double perovskite Sr2NiUO6 | r2SCAN+U and HSE06 | εs 13.6
CuAlSeS (Cc) | r²SCAN (remark: signs depend on the cell's orientation) | piezoelectric constant e11 -0.13 C m⁻² | piezoelectric constant e12 -0.02 C m⁻² | piezoelectric constant e13 -0.02 C m⁻² | piezoelectric constant e15 -0.10 C m⁻² | piezoelectric constant e24 0.10 C m⁻² | piezoelectric constant e26 0.00 C m⁻²